First-principles data

LAK on r2SCAN geometries predicts that a Zn atom (bonded to 4 O at 1.88 to 2.06 Å) in a-InGaZnO4 at a low density of 5.24 g/cm³ (sample 5, generated by quenching, no defect introduced) (remark: such values missed their lab check; a learned potential made the glass) has a quadrupole coupling C_Q of ⁶⁷Zn of 26.0 MHz.